Simulation summary

DFT-r2SCAN predicts that Ag1 Al1 Cu1 (C2/m) has an interband contribution to ε2 at 0.5 eV of 46, an interband contribution to ε2 at 0.75 eV of 16, an interband contribution to ε2 at 1 eV of 14, an interband contribution to ε2 at 1.25 eV of 15, an interband contribution to ε2 at 1.5 eV of 15 and an interband contribution to ε2 at 2 eV of 21.
DFT-r2SCAN predicts that Ag1 Ba1 Ga1 Mg2 (I4mm) has an interband contribution to ε2 at 0.5 eV of 43, an interband contribution to ε2 at 0.75 eV of 34, an interband contribution to ε2 at 1 eV of 40, an interband contribution to ε2 at 1.25 eV of 33, an interband contribution to ε2 at 1.5 eV of 28 and an interband contribution to ε2 at 2 eV of 18.
DFT-r2SCAN gives In1 Nb6 Sb1 (Pm-3) an interband contribution to ε2 at 3 eV of 22 and an interband contribution to ε2 at 5 eV of 9.7.
DFT-r2SCAN gives Rh2 Ti3 Zr1 (P4mm) an interband contribution to ε2 at 3 eV of 15 and an interband contribution to ε2 at 5 eV of 9.8.
r2SCAN+rVV10 predicts that Co1 Cr1 S2 (P-4m2) has an interband contribution to ε2 at 3 eV of 9.9 and an interband contribution to ε2 at 5 eV of 3.5.
DFT-r2SCAN gives Ge1 Pt1 Sc1 (P63mc) an interband contribution to ε2 at 3 eV of 14 and an interband contribution to ε2 at 5 eV of 9.7.
DFT-r2SCAN gives Rh5 Zn1 Zr6 (Immm) an interband contribution to ε2 at 0.5 eV of 150, an interband contribution to ε2 at 0.75 eV of 67, an interband contribution to ε2 at 1 eV of 45, an interband contribution to ε2 at 1.25 eV of 30, an interband contribution to ε2 at 1.5 eV of 22 and an interband contribution to ε2 at 2 eV of 15.
DFT-r2SCAN predicts that Ni4RhZn5 (P4/mmm) has an interband contribution to ε2 at 0.5 eV of 57, an interband contribution to ε2 at 0.75 eV of 42, an interband contribution to ε2 at 1 eV of 32, an interband contribution to ε2 at 1.25 eV of 24, an interband contribution to ε2 at 1.5 eV of 21 and an interband contribution to ε2 at 2 eV of 15.
DFT-r2SCAN gives Al3 Ca3 Pt1 Sn2 (P-62m) an interband contribution to ε2 at 3 eV of 13 and an interband contribution to ε2 at 5 eV of 5.8.
DFT-r2SCAN gives Ce3Al (Pm-3m) an interband contribution to ε2 at 0.5 eV of 68, an interband contribution to ε2 at 0.75 eV of 62, an interband contribution to ε2 at 1 eV of 61, an interband contribution to ε2 at 1.25 eV of 59, an interband contribution to ε2 at 1.5 eV of 41 and an interband contribution to ε2 at 2 eV of 29.
DFT-r2SCAN gives Al3 Au6 La1 (P1) an interband contribution to ε2 at 3 eV of 12 and an interband contribution to ε2 at 5 eV of 5.8.
DFT-r2SCAN gives Cu1 Y1 (Cmcm) an interband contribution to ε2 at 3 eV of 6.1 and an interband contribution to ε2 at 5 eV of 5.0.
DFT-r2SCAN predicts that In1 Nb5 (P4/mmm) has an interband contribution to ε2 at 3 eV of 16 and an interband contribution to ε2 at 5 eV of 15.
DFT-r2SCAN gives Lu6 Ni2 Sn1 (Immm) an interband contribution to ε2 at 3 eV of 13 and an interband contribution to ε2 at 5 eV of 6.1.
DFT-r2SCAN gives La2 Rh9 Sr1 (R-3m) an interband contribution to ε2 at 3 eV of 15 and an interband contribution to ε2 at 5 eV of 8.0.
DFT-r2SCAN gives RuPdAl2 (Fm-3m) an interband contribution to ε2 at 3 eV of 9.0 and an interband contribution to ε2 at 5 eV of 6.0.
DFT-r2SCAN gives Ca2Ga3Al4Ge (P-4m2) an interband contribution to ε2 at 3 eV of 25 and an interband contribution to ε2 at 5 eV of 5.2.
DFT-r2SCAN predicts that Au2 Ca1 Y1 (P4/mmm) has an interband contribution to ε2 at 0.5 eV of 46, an interband contribution to ε2 at 0.75 eV of 44, an interband contribution to ε2 at 1 eV of 17, an interband contribution to ε2 at 1.25 eV of 8.4, an interband contribution to ε2 at 1.5 eV of 6.6 and an interband contribution to ε2 at 2 eV of 4.4.
DFT-r2SCAN gives Ce1 H6 Na1 Rh1 (F-43m) an interband contribution to ε2 at 0.5 eV of 20, an interband contribution to ε2 at 0.75 eV of 5.0, an interband contribution to ε2 at 1 eV of 8.9, an interband contribution to ε2 at 1.25 eV of 5.6, an interband contribution to ε2 at 1.5 eV of 3.5 and an interband contribution to ε2 at 2 eV of 2.7.
DFT-r2SCAN gives Pt3B (P6322) an interband contribution to ε2 at 0.5 eV of 63, an interband contribution to ε2 at 0.75 eV of 74, an interband contribution to ε2 at 1 eV of 39, an interband contribution to ε2 at 1.25 eV of 28, an interband contribution to ε2 at 1.5 eV of 24 and an interband contribution to ε2 at 2 eV of 17.
DFT-r2SCAN gives Hf2 Ir1 Zr1 (Cmcm) an interband contribution to ε2 at 0.5 eV of 81, an interband contribution to ε2 at 0.75 eV of 55, an interband contribution to ε2 at 1 eV of 35, an interband contribution to ε2 at 1.25 eV of 25, an interband contribution to ε2 at 1.5 eV of 27 and an interband contribution to ε2 at 2 eV of 20.
DFT-r2SCAN gives Ga2 In1 Sn4 (Cmmm) an interband contribution to ε2 at 0.5 eV of 151, an interband contribution to ε2 at 0.75 eV of 107, an interband contribution to ε2 at 1 eV of 76, an interband contribution to ε2 at 1.25 eV of 54, an interband contribution to ε2 at 1.5 eV of 43 and an interband contribution to ε2 at 2 eV of 23.
DFT-r2SCAN gives Zr3Pt12Al (P4/mmm) an interband contribution to ε2 at 3 eV of 25 and an interband contribution to ε2 at 5 eV of 8.9.
DFT-r2SCAN gives Ga2 Ir3 Zn2 (R-3m) an interband contribution to ε2 at 0.5 eV of 65, an interband contribution to ε2 at 0.75 eV of 52, an interband contribution to ε2 at 1 eV of 47, an interband contribution to ε2 at 1.25 eV of 36, an interband contribution to ε2 at 1.5 eV of 27 and an interband contribution to ε2 at 2 eV of 19.